Formula  Space group  System  Theory  Elastic strain energy [meV/atom]  Direction-averaged in-plane stress σip (positive for tension) [GPa]
α-LiFeO2-type lithium indium oxide  -  +1% biaxial strain parallel to (001)  PBE+D3  1.361  1.964
Ca2ZnN2  I4/mmm, No. 139  (001) in-plane biaxial strain of +1.6%, no out-of-plane cell relaxation  PET-MAD-S 1.6 (machine-learned potential)  4.504  2.707